Computed values

FePd2Cu (space group Fmmm)
functional: HSE06
N(E) within ~0.4 eV of EF: 0.316 states/eV per atom
DOS spin polarization near EF: -45.30 %
largest single-site spin moment (m_max): 3.769 μB

Au2MgSc (space group P4/mmm)
functional: r2SCAN+SOC
computed bandgap: 0.00 eV

Mo2VTiN2 (space group Imm2)
functional: r2SCAN
EPC constant λ: 0.524
mean free path of electrons at 300 K: 3.876 nm

TiZrHfTeO5 (space group P1)
functional: BEEF-vdW
E_form: -2.76 eV atom⁻¹

cristobalite-type PNO (space group I2_12_12_1)
functional: LDA
computed Eg (direct): 5.517 eV

AlGaLa2 (space group R3m)
functional: HISS
N(E) within ~0.2 eV of EF: 0.485 states/eV per atom
Fermi-surface average of vF: 4.086 10⁵ m/s

SrK2SiO4 (space group I-42m)
functional: SevenNet-l3i5 (machine-learned potential)
remark: without LO-TO splitting
highest phonon wavenumber at q = 0 (without LO–TO splitting): 838 cm^-1

Al2GaP2Sb (space group I-4m2), (001) in-plane biaxial strain of +3%, no out-of-plane cell relaxation
functional: r2SCAN
strain energy: 20.53 meV per atom
mean in-plane stress σ∥ (positive = tensile): 4.487 GPa

W4S5Se3 (space group Pm)
functional: rVV10
mean W-site bond distance (CN = 6): 2.527 Å

Au2BaSiTe3Se (space group P1), under uniaxial strain of +1.6% in the [100] direction, other dimensions fixed
functional: evGW0@r2SCAN
computed Eg (direct): 1.752 eV

SnSi4C5 (space group I-4m2)
functional: PBEsol
E_form: 0.00 eV atom⁻¹

Ir7Ag (space group P4/mmm)
functional: PBEsol
lowest zone-center optical phonon frequency (negative if imaginary): 53.59 cm^-1